clean (111) surface of platinum, surface Pt atom (bonded to 2 H and 9 Pt; 0.1 Å above the adsorbate-free surface's top heavy atom) beside the adsorbed product of the step H2 → H* + H* (H2 dissociates at a bond to H), coverage 0.94 per nm²; r2SCAN+rVV10 (remark: the program warned about the relaxation's electronic state; the product may have lower forms); bond distance R(Pt–H) 1.86 Å; shortest Pt–Pt bond length 2.76 Å; maximum bond distance r_max(Pt–Pt) 2.88 Å